DFT results

We ran hybrid DFT (HSE06) on an O vacancy with added 2 H near the interface of amorphous HfO2 on amorphous InGaZn4O7 (1.8 Å into the amorphous InGaZn4O7 from interface 1) (remark: one site in one model; a lower structure may be missing; the passivant doesn't stay bonded at the defect; binding against interstitial H probably comes from the glass's unlike sites, not an attraction; not checked against measurements) and found that its E_bind (>0 if bound) with respect to 2 separate H_i at 5.8 Å inside a-InGaZn₄O₇, EF at the a-InGaZn₄O₇ mid-gap is 0.68 eV.